Simulation summary

With r2SCAN, we obtain for HoSF (space group P4/nmm) (calculated at 600 K) a cubic forces at classical thermal displacements percent of harmonic of 19, a four phonon percent of heat carrying phonons scattering of 11 and a tunnelling percent of conductivity of 11.

Calculations on holes in RbBe2(BO3)F2 (space group R-3c) with HSE06+SOC yield a Seebeck coefficient at 900 K (doping 1e+18 per cm³) of 818 μV/K, a Seebeck coefficient at 900 K (doping 1e+19 per cm³) of 620 μV/K, a Seebeck coefficient at 900 K (doping 1e+20 per cm³) of 422 μV/K and a Seebeck coefficient at 900 K (doping 1e+21 per cm³) of 225 μV/K.

Calculations on Ga2GeSe (space group I-42d) with r2SCAN yield a highest polar longitudinal frequency of 302 cm-1.

With HSE06+SOC, we obtain for holes in BaSnGe3O9 (space group P-6c2) a highest power factor over relaxation time (300 K) of 10 ×10¹⁰ W/(m K² s), a highest power factor over relaxation time (600 K) of 13 ×10¹⁰ W/(m K² s) and a highest power factor over relaxation time (900 K) of 13 ×10¹⁰ W/(m K² s).

Calculations on holes in Zr2Be17 (space group R-3m) with r2SCAN+SOC (remark: The undoped crystal's own electrons and holes change the coefficient by 10 μV/K or more up to 10²¹ per cm³ at 300 K, up to 10²¹ at 600 K and up to 10²¹ at 900 K, and the second set's often at heavier doping and lower temperature too. Those values hang on the overlap, and on giving electrons and holes the same relaxation time) yield a Seebeck coefficient at 300 K (doping 1e+18 per cm³) of 2 μV/K, a Seebeck coefficient at 300 K (doping 1e+19 per cm³) of 2 μV/K, a Seebeck coefficient at 300 K (doping 1e+20 per cm³) of 2 μV/K and a Seebeck coefficient at 300 K (doping 1e+21 per cm³) of 5 μV/K.

Calculations on SnCaBa (space group P4/nmm) with r2SCAN yield a rms displacement along one axis at 0 K (Ba) of 0.047 Å, a rms displacement along one axis at 0 K (Ca) of 0.055 Å and a rms displacement along one axis at 0 K (Sn) of 0.043 Å.

With r2SCAN, we obtain for K2Li2TiS4 (space group P42/mcm) a highest phonon frequency of 512 cm-1.

With r2SCAN, we obtain for SnMgAsP (space group Cc) a refractive indices for light polarised (at θ = 87° from z and φ = 0° from x) of 2.931, a refractive indices for light polarised (along b) of 2.935 and a refractive indices for light polarised (at θ = 3° from z and φ = 180° from x) of 3.044.

Calculations on Pd3In7 (space group Im-3m) with r2SCAN yield a resistivity at 300 K of 13 μΩ cm.

With r2SCAN+U, we obtain for h-InMnO3 (space group P6_3cm) (calculated at 300 K) a median free path (heat carriers) of 43 nm, a median speed (heat carriers) of 3.2 km/s and a median lifetime (heat carriers) of 7.9 ps.

With r2SCAN, we obtain for ZnAs (space group Pbca) (at 300 K) a cubic forces at classical thermal displacements percent of harmonic of 21, a four phonon percent of heat carrying phonons scattering of 8 and a tunnelling percent of conductivity of 6.

With r2SCAN, we obtain for the Sn 3d core level of Mn2CoSn (space group Imm2) (reference: white tin, in space group 141) a binding energy from the Fermi level of 485.12 eV, a binding energy shift of 0.22 eV, an initial state part of the shift of 0.05 eV and a screening part of the shift of 0.17 eV.

With r2SCAN, we obtain for Y2BaO4 (space group Cmcm) a rms displacement along one axis at 298 K (Ba) of 0.083 Å, a rms displacement along one axis at 298 K (Y) of 0.071 Å and a rms displacement along one axis at 298 K (O) of 0.084 Å.

With HSE06+SOC, we obtain for p-type transport in AlZn2AgS4 (space group I-42m) a Seebeck coefficient at 300 K (doping 1e+18 per cm³) of 630 μV/K, a Seebeck coefficient at 300 K (doping 1e+19 per cm³) of 435 μV/K, a Seebeck coefficient at 300 K (doping 1e+20 per cm³) of 261 μV/K and a Seebeck coefficient at 300 K (doping 1e+21 per cm³) of 132 μV/K.

With r2SCAN, we obtain for PtCaSbO6 (space group P-31c) a volume of 13 Å³/atom.

With r2SCAN+rVV10, we obtain for IrNbS4 (space group Pmn2_1) a mean phonon frequency (Ir) of 160 cm-1, a mean phonon frequency (Nb) of 189 cm-1 and a mean phonon frequency (S) of 296 cm-1.

With r2SCAN+U, we obtain for beta-CoSO4 (remark: without LO-TO splitting) a highest zone-center phonon of 1215 cm-1.

Calculations on n-type carriers in GeAsSe (space group Pnna) with HSE06+SOC yield a Seebeck coefficient at 600 K (doping 1e+18 per cm³) of -646 μV/K, a Seebeck coefficient at 600 K (doping 1e+19 per cm³) of -448 μV/K, a Seebeck coefficient at 600 K (doping 1e+20 per cm³) of -257 μV/K and a Seebeck coefficient at 600 K (doping 1e+21 per cm³) of -90 μV/K.

Calculations on Si-I with r2SCAN yield a rms displacement along one axis at 0 K (Si) of 0.048 Å.

With r2SCAN+rVV10, we obtain for CrO3 (space group Ama2) a non-polar reference's energy above the crystal of 184 meV/atom.

Calculations on CsSH (space group I4/m) with r2SCAN+rVV10 yield a rms displacement along one axis at 0 K (Cs) of 0.050 Å, a rms displacement along one axis at 0 K (H) of 0.163 Å and a rms displacement along one axis at 0 K (S) of 0.069 Å.

Calculations on MnBiO3 (space group C2/c) with r2SCAN+U yield an isochoric specific heat at 298 K of 0.327 J/(g K).

With HSE06+SOC, we obtain for p-type transport in ZrHfGe2O8 (space group I-4m2) a Seebeck coefficient at 600 K (doping 1e+18 per cm³) of 816 μV/K, a Seebeck coefficient at 600 K (doping 1e+19 per cm³) of 617 μV/K, a Seebeck coefficient at 600 K (doping 1e+20 per cm³) of 420 μV/K and a Seebeck coefficient at 600 K (doping 1e+21 per cm³) of 226 μV/K.

With r2SCAN+SOC, we obtain for n-type carriers in tetragonal Ru2Si3 (space group P-4c2) (remark: The undoped crystal's own electrons and holes change the coefficient by 10 μV/K or more up to 10¹⁸ per cm³ at 600 K and up to 10¹⁹ at 900 K, and the second set's often at heavier doping and lower temperature too. Those values, of which some even have their sign reversed, hang on the gap, and on giving electrons and holes the same relaxation time. HSE06 gives these bands a gap of 0.87 eV) a highest power factor over relaxation time (300 K) of 12 ×10¹⁰ W/(m K² s), a highest power factor over relaxation time (600 K) of 29 ×10¹⁰ W/(m K² s) and a highest power factor over relaxation time (900 K) of 42 ×10¹⁰ W/(m K² s).

With r2SCAN+rVV10 and r2SCAN, we obtain for Zn2Cd2Te3Se (space group C2) (remark: signs depend on the cell's orientation) a piezoelectric strain coefficient (d34) of 1.6 pC/N and a piezoelectric strain coefficient (d36) of 1.4 pC/N.

With r2SCAN+U, we obtain for CoGa(BO3)2 (space group R-3) a highest phonon frequency of 1391 cm-1, a highest longitudinal phonon frequency at gamma of 1391 cm-1, a mean phonon frequency of 583 cm-1, a Debye temperature of the mean phonon frequency of 1118 K, a widest phonon gap of 284 cm-1 and a zero point energy of 108.3 meV/atom.

Calculations on Zr4Sr4O11 (space group P1) (calculated at 300 K) with r2SCAN yield a cubic forces at classical thermal displacements percent of harmonic of 15, a four phonon percent of heat carrying phonons scattering of 14 and a tunnelling percent of conductivity of 32.

Calculations on Ti3TaC4 (space group Pm-3m) with r2SCAN yield a highest mode slope of 3.6 cm-1/GPa, a highest mode Gruneisen parameter of 1.60, a least Gruneisen parameter of modes from 50 cm-1 of 1.36 and a bulk modulus of 284 GPa.

With r2SCAN, we obtain for 51R-SiC (remark: signs depend on the cell's orientation) an electrons' part of the Pockels coefficient (r51) of 0.52 pm/V, an electrons' part of the Pockels coefficient (r13) of 0.54 pm/V, an electrons' part of the Pockels coefficient (r33) of -0.80 pm/V and an electrons' part of the Pockels coefficient (r22) of -0.04 pm/V.

Calculations on Na2TeBr6 (space group R-3) with r2SCAN+rVV10 yield an isochoric specific heat at 298 K of 0.334 J/(g K).

Calculations on holes in BaSrZn2F8 (space group I-4) with HSE06+SOC yield a highest power factor over relaxation time (300 K) of 5.4 ×10¹⁰ W/(m K² s), a highest power factor over relaxation time (600 K) of 6.9 ×10¹⁰ W/(m K² s) and a highest power factor over relaxation time (900 K) of 6.8 ×10¹⁰ W/(m K² s).

With r2SCAN+U, we obtain for CrInScF6 (space group C2) a magnetic moment of 0.4 μB/atom.